Computed values

Ta2NbMoC4 (space group Cm) was studied in PET-OMAD-S (machine-learned potential), where its formation enthalpy equals -0.48 eV/atom. LaYTa2O8 (space group No. 5) (-0.8% (100) biaxial strain) was studied in SevenNet-l3i5 (machine-learned potential), where its strain energy equals 1.246 meV atom⁻¹ and its ⟨σ_∥⟩ (tension positive) equals -1.900 GPa. Within LDA, InGa3Sb2N6 (space group No. 156) (keeping the InGa3Al2N6 lattice) is found to have a DOS within ~0.4 eV of E_F of 0.123 states/eV per atom. Within GGA-PBEsol, Ta3NbSe16I2 (space group No. 22) (uniaxial strain ∥ [001]: +1%) is found to have a calculated lowest direct bandgap of 0.210 eV. Zn2Hg2Se3Te (space group No. 6) (P = 2 GPa) was studied in Stillinger-Weber (force field), where its volume per atom equals 25.7 A^3/atom. Within vdW-DF-cx, HfWSi4 (space group Amm2) is found to have a volume per atom of 15.1 A^3/atom. SiNb2N3 (space group No. 164) (-2.4% (0001) biaxial strain) was studied in LAK, where its DOS within ~0.4 eV of E_F equals 0.286 states/eV per atom. YNi2Al3 (space group No. 191) (-3% (11-20) biaxial strain) was studied in PET-OMat-S (machine-learned potential), where its volume per atom equals 15.3 A^3/atom. ScGaN2 (space group No. 123) (under uniaxial strain of +1.6% in the [110] direction, other dimensions fixed) was studied in HSE03, where its calculated lowest direct bandgap equals 0.862 eV. eta2-AlCu (space group No. 12) was studied in GGA-PBE, where its DOS within ~0.2 eV of E_F equals 0.213 states/eV per atom and its total-energy difference E − E_P-1 equals 0.56 meV atom⁻¹. In2PBr (space group No. 31) (uniaxial strain ∥ [100]: +3%) was studied in PBE+D3(BJ), where its calculated lowest direct bandgap equals 0.705 eV. W4Se3Te5 (space group No. 6) was studied in LDA (remark: doubtful: it includes the strain energy of another functional's geometry), where its formation enthalpy equals -0.22 eV/atom. In2GaSb3 (space group Imm2) (+2.4% uniaxial strain along [100]) was studied in PET-OMat-S (machine-learned potential), where its wavenumber of the lowest-lying optical phonon at the Brillouin zone centre (negative if imaginary) equals 40.97 cm⁻¹. Within GGA-PBE, RhNiCu (space group No. 156) is found to have a formation enthalpy of 0.06 eV/atom. Within PET-OMat-S (machine-learned potential), TiNb3CN3 (space group No. 123) is found to have a c44 of 88.53 GPa, a Poisson's ratio from the Hill-averaged bulk and shear moduli of 0.299, a longitudinal sound speed in the polycrystalline material of 7.887 km s⁻¹, a transverse sound velocity v_t of the polycrystalline aggregate of 4.224 km s⁻¹ and a Debye characteristic temperature from elastic data of 634.8 K. Within MACE-MPA-0 (machine-learned potential), MnAg2Sn (space group Fm-3m) is found to have a volume per atom of 18.8 A^3/atom.